HfSe₂Te₂W in P3m1, #156 / rVV10 / density of states within about 0.2 eV of the Fermi energy 0.344 states/eV per atom / modulus of rigidity (Hill average) 13.79 GPa / Hill-averaged Young's modulus 36.75 GPa / elastic stiffness coefficient c11 73.01 GPa / elastic stiffness coefficient c12 41.50 GPa / elastic stiffness coefficient c13 16.82 GPa
CuSi₂Zr₆ in P6̄2m, #189 / HSE / density of states within about 0.2 eV of the Fermi energy 0.685 states/eV per atom
AuBaGeIn₂ in I4mm, #107, keeping the BaAuAl₂Ge lattice / OFR2 / density of states within about 0.2 eV of the Fermi energy 0.271 states/eV per atom
2H-NbS₂ / MS-B86bl / density of states within about 0.2 eV of the Fermi energy 0.888 states/eV per atom
BaGa₂H₂ in P3̄m1, #164 / LDA (VWN) / density of states within about 0.2 eV of the Fermi energy 0.052 states/eV per atom
AlCu₅Hf in P4/mmm, #123 / HSE / density of states within about 0.2 eV of the Fermi energy 0.241 states/eV per atom
CGeHf₂ in R3m, #160 / HSE / density of states within about 0.2 eV of the Fermi energy 0.336 states/eV per atom / avg. Fermi velocity vF 7.063 10⁵ m/s
CaPtTe in I4₁md, #109 / SCAN+rVV10 / density of states within about 0.2 eV of the Fermi energy 0.283 states/eV per atom
Ge₂IrNiPd₂ in P4̄m2, #115 / HSE / density of states within about 0.2 eV of the Fermi energy 0.260 states/eV per atom
Co₂LaSn₂Zr in P3̄m1, #164, keeping the LaZrCo₂Ge₂ lattice / GGA-PBEsol / density of states within about 0.2 eV of the Fermi energy 0.564 states/eV per atom
Ag₃Sc₂ in I4/mmm, #139 / r²SCAN / density of states within about 0.2 eV of the Fermi energy 0.620 states/eV per atom
AgLuO in P4/nmm, #129 / DFT-LDA / density of states within about 0.2 eV of the Fermi energy 0.175 states/eV per atom